First-principles data

## RbKCu4Cl4I2 [Pm], +3% biaxial strain in the (100) plane
HSE06 hybrid DFT results
calculated min. direct gap: 3.426 eV
strain-induced change in total energy: 1.125 meV per atom
half-trace of the in-plane stress tensor (compression negative): 0.263 GPa

## Co3FeSi2 [Cm], 38% unlike-species pairs, Cm ordering
PET-OMat-S (machine-learned potential) results
ΔEf: -0.39 eV atom⁻¹

## C6H4Br2O2Se [Pc]
DFT-LDA results
remark: doubtful
electron effective mass: 0.89 m₀

## NiSi3TiV [Amm2]
r2SCAN meta-GGA results
ΔEf: -0.42 eV atom⁻¹

## hexagonal delafossite CuO2Y
r2SCAN meta-GGA results
remark: doubtful
electron effective mass: 0.79 m₀

## Al7As4Sb3 [R3]
DFT (PBEsol) results
volume per atom: 25.5 Å3/atom

## RuPtNi3Al5 [P4mm]
r2SCAN meta-GGA results
volume per atom: 12.6 Å3/atom

## AsBiLu4Sb2 [R3m], 30% unlike-species pairs, R3m ordering
PET-OMAD-S (machine-learned potential) results
remark: doubtful: it relaxed to a cell whose proportions differ from the given one's by over 8%
compression modulus: 53 GPa

## Ba3MnO6Sb2 [P-3m1], at 9 GPa
HSE12s results
maximum spin magnetic moment on a single atom: 4.500 μB

## AuRhTa [I4mm], -3.6% (001) biaxial strain
vdW-DF2 results
near-Fermi-level density of states (DOS, window half-width ≈ 0.2 eV): 0.672 states/eV per atom
mean carrier speed at the Fermi energy: 3.616 10⁵ m/s

## PbSnMgSe3 [P21/m]
PBE0 results
calculated bandgap: 2.08 eV

## MgCd4Te5 [R3m]
DFT (PBEsol) results
electron effective mass: 0.08 m₀

## H2Mn2O3 [P-3m1], fixed H2Zn2O3 cell
HSE06 hybrid DFT results
maximum spin magnetic moment on a single atom: 4.578 μB

## SnSi3 [P-4m2]
r2SCAN meta-GGA results
compression modulus: 78 GPa

## Br2O6Sr [C2/c], fixed BaO6Br2 cell
r2SCAN meta-GGA results
compression modulus: 16 GPa

## In2O4Yb [C2/m], +3% shear deformation between [0001] and [1-100]
DFT (PBEsol) results
remark: doubtful: it relaxed to a cell whose proportions differ from the given one's by over 8%
electron effective mass: 0.20 m₀